Simulation summary

r2SCAN meta-GGA run on Sc6Ga2C (Fm-3m) finished: bulk modulus = 80 GPa
r2SCAN meta-GGA run on Sc3Cu8In intermetallic (P3m1, No. 156) finished: bulk modulus = 120 GPa
r2SCAN meta-GGA run on lanthanum rhodium palladium boride La2Rh2Pd4B (P4/mmm, No. 123) finished: bulk modulus = 140 GPa
r2SCAN meta-GGA run on La3Ga4Al2 intermetallic (C2/m, No. 12) finished: bulk modulus = 70 GPa
r2SCAN meta-GGA run on MnGeO (Imm2, No. 44) finished: bulk modulus = 76 GPa
r2SCAN meta-GGA run on Y2MgZn16 intermetallic (R3m, No. 160) finished: bulk modulus = 91 GPa
r2SCAN meta-GGA run on strontium hafnium titanium oxide Sr3HfTi2O9 (P-3m1, No. 164) finished: bulk modulus = 182 GPa
r2SCAN meta-GGA run on manganese rhodium gallium germanide Mn2Rh4GaGe (R-3m, No. 166) finished: bulk modulus = 205 GPa